Task: estimate the PBEsol on r2SCAN+rVV10 geometries result for a free film of brookite (Pbca) TiO2 (with water at a chemical potential of -1.0 eV from a free molecule's energy at 0 K, from bulk and surface energies alone) (remark: the same calculation in r2SCAN+rVV10 missed its lab check; probably wrong, as the bulk phases come out in the wrong order).
Answer: thickness above which it is more stable than the rutile (P42/mnm) phase (at that phase's density) 2.4 nm